formula, symmetry, case, method, result
PtTe5, Cmmm, at 4.5 GPa, rVV10, average DOS within approximately ±0.2 eV of the Fermi level 0.383 states/eV per atom
CaAu2Te2, P-3m1, -, DFT (LDA), calculated energy band gap 0.0 eV
monoclinic Cu2SiS3, -, under biaxial strain of +1.5% in the (001) plane, DFT-PBEsol, average volume per atom 17 Å^3/atom
BaMgO2, P4/nmm, -, DFT-HSE06, calculated energy band gap 4.2 eV
Zn2HgSeTe2, Cm, -, HSE12s, calculated minimum vertical band gap 1.202 eV; hole effective mass (harmonic mean over directions) 0.221 mₑ
Ga4N2AsSb, P3m1, -, MACE-MPA-0 (machine-learned potential), average volume per atom 18 Å^3/atom
F, I4/m, under an applied pressure of 2 GPa, HSE06+D3(BJ), calculated energy band gap 6.6 eV
Mg2CdO3, P4/nmm, on the lattice of Mg2ZnO3, HSE06+BSE, refractive index at λ = 589 nm from the Bethe–Salpeter equation 1.952